First-principles data

[r²SCAN+rVV10] isolated slab with 8 metal-atom layers built from bulk ferroelectric Pca21 Hf0.5Zr0.5O2 in the (100) orientation, polar c axis, layer-by-layer Hf/Zr ordering, 2 adsorbed H2O per face per 26 Å² surface unit cell (remark: not checked against measurements): surface stress f along the 5.04 Å cell axis (f > 0 for tension) = 0.48 N/m, in-plane surface stress normal to the 5.04 Å lattice vector (positive = tensile) = -1.21 N/m, surface shear stress magnitude along the 5.04 Å cell vector = 1.28 N/m